According to PBEsol on HSE06 geometries, B on N's site in BN in F-43m (charge 0, spin 1, about Cs symmetry, nucleus: B with 3 N at 1.53 to 1.55 Å and 1 B at 1.73 Å, 1.73 Å from the atom with the most spin, mean of 2 alike) (remark: the ground state is unsure) has an isotropic ¹¹B hyperfine coupling constant of 39.8 MHz, a b(¹¹B) (A∥ = a + 2b) of 12.2 MHz, a ¹¹B quadrupolar coupling constant CQ of 0.17 MHz and a spin-up minus spin-down electron count in the atom's Voronoi cell of 0.241 electrons.